DFT results

DFT (r2SCAN) predicts that Ni2Ir3Zn3 (104) (P4/mmm) (slab: large) has a H2O adsorption energy using the regularized-restored SCAN (r²SCAN) functional of -0.54 eV and a r2SCAN adsorption energy difference (H2O minus NH3) of 0.59 eV.